[PBEsol+DMFT at 600 K, paramagnetic] rutile-type CoF2, double counting: following, kelvin: 600: DMFT band gap in the paramagnetic phase = 6.3 eV, largest long-lived local moment along one axis in paramagnetic DMFT = 2.9 Bohr magnetons, largest unscreened (instantaneous) local moment along one axis within DMFT = 2.95 Bohr magnetons
[PBEsol+DMFT at 600 K, paramagnetic] infinite-layer SrFeO2 (space group P4/mmm), double counting: following, kelvin: 600: DMFT band gap in the paramagnetic phase = 1.1 eV, largest long-lived local moment along one axis in paramagnetic DMFT = 3.8 Bohr magnetons, largest unscreened (instantaneous) local moment along one axis within DMFT = 3.85 Bohr magnetons
[PBEsol+DMFT at 600 K, paramagnetic] MgMnCl4 (space group P2/c), double counting: following, kelvin: 600: DMFT band gap in the paramagnetic phase = 5.4 eV, largest long-lived local moment along one axis in paramagnetic DMFT = 4.9 Bohr magnetons, largest unscreened (instantaneous) local moment along one axis within DMFT = 4.88 Bohr magnetons
[PBEsol+DMFT at 600 K, paramagnetic] spinel Cr2ZnS4, double counting: following, kelvin: 600: DMFT band gap in the paramagnetic phase = 1.6 eV, largest long-lived local moment along one axis in paramagnetic DMFT = 3.1 Bohr magnetons, largest unscreened (instantaneous) local moment along one axis within DMFT = 3.31 Bohr magnetons
[PBEsol+DMFT at 600 K, paramagnetic] Mn2SiO4 (space group Pnma), double counting: following, kelvin: 600: DMFT band gap in the paramagnetic phase = 4.1 eV, largest long-lived local moment along one axis in paramagnetic DMFT = 4.9 Bohr magnetons, largest unscreened (instantaneous) local moment along one axis within DMFT = 4.88 Bohr magnetons
[PBEsol+DMFT at 600 K, paramagnetic] Cr2Fe2O5F3 (space group Amm2), double counting: following, kelvin: 600: DMFT band gap in the paramagnetic phase = 0.0 eV, largest long-lived local moment along one axis in paramagnetic DMFT = 4.6 Bohr magnetons, largest unscreened (instantaneous) local moment along one axis within DMFT = 4.66 Bohr magnetons
[PBEsol+DMFT at 600 K, paramagnetic] RuFeO4 (space group I4_1md), double counting: following, kelvin: 600: DMFT band gap in the paramagnetic phase = 0.0 eV, largest long-lived local moment along one axis in paramagnetic DMFT = 4.3 Bohr magnetons, largest unscreened (instantaneous) local moment along one axis within DMFT = 4.40 Bohr magnetons
[PBEsol+DMFT at 600 K, paramagnetic] CoSr2O3 (space group C2/m), double counting: following, kelvin: 600: DMFT band gap in the paramagnetic phase = 2.1 eV, largest long-lived local moment along one axis in paramagnetic DMFT = 2.8 Bohr magnetons, largest unscreened (instantaneous) local moment along one axis within DMFT = 2.88 Bohr magnetons